DFT results

- FrCa(CO3)F (P-62m): r2SCAN calculated smallest valence-to-conduction band separation at the same k-point 4.98 eV, calculated Eg (with SOC) 4.98 eV, calculated lowest direct bandgap including spin-orbit interaction 4.98 eV
- monoclinic Ca6Ge2O (#14): HSE06 calculated smallest valence-to-conduction band separation at the same k-point 1.16 eV, calculated Eg (with SOC) 0.84 eV
- KNa3Pa4O12 (Im-3): HSE06 calculated smallest valence-to-conduction band separation at the same k-point 5.21 eV, calculated Eg (with SOC) 4.38 eV, calculated lowest direct bandgap including spin-orbit interaction 4.52 eV
- Li2BaHfS4 (I-42m): r2SCAN calculated smallest valence-to-conduction band separation at the same k-point 3.49 eV, calculated Eg (with SOC) 3.26 eV
- NaTl2PuF6 (C2/m): HSE06 calculated smallest valence-to-conduction band separation at the same k-point 2.38 eV
- monoclinic ordered K1.5Na0.5PuO3 (#15): HSE06 calculated smallest valence-to-conduction band separation at the same k-point 2.96 eV
- trigonal NaBiMgBr6 (#163): HSE06 calculated smallest valence-to-conduction band separation at the same k-point 4.45 eV, calculated Eg (with SOC) 3.29 eV, calculated lowest direct bandgap including spin-orbit interaction 3.33 eV
- K2ZrAs2S6 (P-3): HSE06 calculated smallest valence-to-conduction band separation at the same k-point 2.68 eV, calculated Eg (with SOC) 2.57 eV